Simulation summary

Within r2SCAN, the (001) facet of CuMg3O4 (space group I4/mmm) is found to have a surface energy of 0.97 J m-2. The (10-1) surface of Mg6SeS5 (space group C2/m) was studied in r2SCAN, where its surface energy equals 0.47 J m-2. The (111) facet of TiMnFe4 (space group F-43m) was studied in r2SCAN, where its surface energy equals 2.29 J m-2. The (21-30) facet of CaNi4In6 (space group P-6m2) (spin polarization neglected) was studied in r2SCAN, where its surface energy equals 0.99 J m-2. The (130) facet of Tl4SI2 (space group Pbam) was studied in r2SCAN+rVV10, where its surface energy equals 0.24 J m-2. The (10-13) facet of Pd3Au2Bi (space group P-3m1) was studied in r2SCAN, where its surface energy equals 1.02 J m-2. Within r2SCAN, the (10-1) surface of YZr4O9 (space group P1) is found to have a surface energy of 0.95 J m-2. The (1-10) facet of KCl5 (space group P-1) was studied in r2SCAN+rVV10, where its surface energy equals 0.17 J m-2. Within r2SCAN+rVV10, the (110) facet of Cs2RbYBr6 (space group Fm-3m) is found to have a surface energy of 0.16 J m-2. The (100) facet of V2MnSi6 (space group C222) was studied in r2SCAN, where its surface energy equals 2.02 J m-2. The (001) surface of CuIn3P2S2 (space group P-4m2) was studied in r2SCAN+rVV10 (remark: may be polar), where its surface energy equals 1.09 J m-2. The (114) facet of TiMn2B4 (space group Immm) was studied in r2SCAN, where its surface energy equals 2.96 J m-2. Within r2SCAN, the (101) facet of Mg3MoN4 (space group I-42m) is found to have a surface energy of 1.86 J m-2. Within r2SCAN, the (213) facet of Fe2TcGa (space group I4/mmm) is found to have a surface energy of 1.93 J m-2. The (211) facet of Tb2Rh3Ga5 (space group Ibam) was studied in r2SCAN, where its surface energy equals 1.51 J m-2. The (310) facet of Zr4MnCu (space group P4/mcc) was studied in r2SCAN, where its surface energy equals 1.94 J m-2. The (10-3) facet of C4S2F12 (space group P21/c) was studied in r2SCAN+D4, where its surface energy equals 0.11 J m-2. Within r2SCAN, the (112) facet of YAsTe (space group Pnma) is found to have a surface energy of 0.74 J m-2. Within r2SCAN, the (100) facet of ScIn (space group P4/mmm) is found to have a surface energy of 1.29 J m-2. Within r2SCAN+rVV10, the (100) facet of SiTe2 (space group Ibam) is found to have a surface energy of 0.16 J m-2. Within r2SCAN, the (11-22) facet of Ti2Mn3Ge (space group P63/mmc) is found to have a surface energy of 1.75 J m-2. The (001) facet of FeB-type TiSi (space group Pnma) was studied in r2SCAN, where its surface energy equals 2.00 J m-2. The (10-1) facet of CaFeO3 (space group Pnma) was studied in r2SCAN, where its surface energy equals 1.28 J m-2. The (112) facet of CaLa2Te4 (space group I-42d) was studied in r2SCAN, where its surface energy equals 0.45 J m-2.